## Ge₂O₇Sr₃ (I4/mmm, No. 139)
r²SCAN results
ε_s: 17

## HgMgS₂ (Cm, No. 8)
r2SCAN + spin-orbit coupling results
intrinsic σ/τ along the most conductive axis at 900 K: 0.00092 ×10¹⁸ per Ω m s
second-highest principal conductivity over scattering time at 900 K without doping: 0.00066 ×10¹⁸ per Ω m s
smallest eigenvalue of the σ/τ tensor at zero doping and 900 K: 0.00059 ×10¹⁸ per Ω m s

## CdHg₂MgS₄ (I4̄2m, No. 121)
r²SCAN results
rms displacement of Mg along one axis at 0 K: 6.1 pm
rms displacement of Mg along one axis at 300 K: 12.5 pm
rms displacement of S along one axis at 0 K: 5.4 pm
rms displacement of S along one axis at 300 K: 12.6 pm
rms displacement of Cd along one axis at 0 K: 4.8 pm
rms displacement of Cd along one axis at 300 K: 14.1 pm

## AuAsO3 (C2/m), at 300 K
r²SCAN results
median phonon mean free path for heat conduction: 56 nm
median v_g of heat-carrying phonons: 3.0 km s⁻¹
median phonon lifetime (heat-carrying modes): 20 ps